Computed values

r2SCAN gives S2 Ti1 V1 (space group Pmma, #51) a maximum sphere-projected spin moment of 2.18 Bohr magnetons, an average spin splitting in the highest 1 eV of occupied states of 0.063 eV, an average spin splitting in the lowest 1 eV of unoccupied states of 0.079 eV and an energy of the most stable non-altermagnetic spin configuration with respect to the most stable altermagnetic one of 13 meV per magnetic atom.
r2SCAN gives Hf2 Mn12 P7 (space group P-6, #174) a maximum sphere-projected spin moment of 3.49 Bohr magnetons.
r2SCAN gives monoclinic Gd2MoO6 a maximum sphere-projected spin moment of 6.85 Bohr magnetons and an energy of the most stable non-altermagnetic spin configuration with respect to the most stable altermagnetic one of -0.2 meV per magnetic atom.
r2SCAN+U predicts that PbCoPuO6 (space group P-31c) has a maximum sphere-projected spin moment of 1.34 Bohr magnetons.
r2SCAN predicts that Zr5FeSb3 (space group P63/mcm) has a maximum sphere-projected spin moment of 2.42 Bohr magnetons and an energy of the most stable non-altermagnetic spin configuration with respect to the most stable altermagnetic one of -36 meV per magnetic atom.
r2SCAN gives As1 Ni1 Pd5 (space group P4/mmm, #123) a maximum sphere-projected spin moment of 1.37 Bohr magnetons.
r2SCAN+U gives Ba4 Fe1 O12 Re2 (space group C2/m, #12) a maximum sphere-projected spin moment of 3.50 Bohr magnetons.
r2SCAN predicts that Cu3 Mn1 S4 (space group P-43m, #215) has a maximum sphere-projected spin moment of 2.29 Bohr magnetons.
r2SCAN predicts that Co3 Ni1 P4 Y2 (space group P-4m2, #115) has a maximum sphere-projected spin moment of 1.17 Bohr magnetons.
r2SCAN predicts that C1 Mn6 N1 Sn2 (space group P4/mmm, #123) has a maximum sphere-projected spin moment of 3.34 Bohr magnetons, an average spin splitting in the highest 1 eV of occupied states of 0.404 eV, an average spin splitting in the lowest 1 eV of unoccupied states of 0.15 eV, a maximum spin polarisation of the current of 24 % and an energy of the most stable non-altermagnetic spin configuration with respect to the most stable altermagnetic one of 24 meV per magnetic atom.
r2SCAN+U gives As1 Ni1 O6 V1 (space group P-31c, #163) a maximum sphere-projected spin moment of 1.74 Bohr magnetons, an average spin splitting in the highest 1 eV of occupied states of 0.025 eV, an average spin splitting in the lowest 1 eV of unoccupied states of 0.011 eV and an energy of the most stable non-altermagnetic spin configuration with respect to the most stable altermagnetic one of 0.1 meV per magnetic atom.
r2SCAN gives Ge1 O6 Pd1 Ru1 (space group P4_2nm, #102) a maximum sphere-projected spin moment of 1.06 Bohr magnetons and an energy of the most stable non-altermagnetic spin configuration with respect to the most stable altermagnetic one of -3.3 meV per magnetic atom.
r2SCAN+rVV10 gives Ag1 S8 V4 (space group Pm, #6) a maximum sphere-projected spin moment of 0.86 Bohr magnetons.
r2SCAN gives Gd2 Li1 Rb1 S4 (space group Cmcm, #63) a maximum sphere-projected spin moment of 6.97 Bohr magnetons and an energy of the most stable non-altermagnetic spin configuration with respect to the most stable altermagnetic one of -2.7 meV per magnetic atom.
r2SCAN gives Li2CaNpSe4 (space group P2/m) a maximum sphere-projected spin moment of 3.06 Bohr magnetons.
r2SCAN+rVV10 predicts that Cl12 Re1 Se2 (space group Fdd2, #43) has a maximum sphere-projected spin moment of 1.75 Bohr magnetons, an average spin splitting in the highest 1 eV of occupied states of 0.027 eV, an average spin splitting in the lowest 1 eV of unoccupied states of 0.020 eV and an energy of the most stable non-altermagnetic spin configuration with respect to the most stable altermagnetic one of -0.2 meV per magnetic atom.
r2SCAN gives As1 Ga3 V12 (space group Pmmm, #47) a maximum sphere-projected spin moment of 1.05 Bohr magnetons.
r2SCAN gives Mn1 Ni9 Ta2 (space group P4/mmm, #123) a maximum sphere-projected spin moment of 3.87 Bohr magnetons.
r2SCAN+U+rVV10 gives In2V3Cl8 (space group C2/m) a maximum sphere-projected spin moment of 2.47 Bohr magnetons.
r2SCAN+U predicts that Co1 F4 Fe1 (space group Pnc2, #30) has a maximum sphere-projected spin moment of 3.47 Bohr magnetons, an average spin splitting in the highest 1 eV of occupied states of 0.014 eV, an average spin splitting in the lowest 1 eV of unoccupied states of 0.010 eV and an energy of the most stable non-altermagnetic spin configuration with respect to the most stable altermagnetic one of 4.2 meV per magnetic atom.
r2SCAN predicts that F1 O18 Ru6 Sr4 (space group I23, #197) has a maximum sphere-projected spin moment of 0.86 Bohr magnetons.
r2SCAN+U predicts that Ba1 Cr4 La4 O15 Ti1 (space group Cmmm, #65) has a maximum sphere-projected spin moment of 2.33 Bohr magnetons.
r2SCAN+U predicts that Fe2 O8 Sr3 (space group R-3m, #166) has a maximum sphere-projected spin moment of 2.37 Bohr magnetons.
r2SCAN+rVV10 predicts that Ca3 P6 Pu1 Th2 (space group C2/m, #12) has a maximum sphere-projected spin moment of 4.25 Bohr magnetons.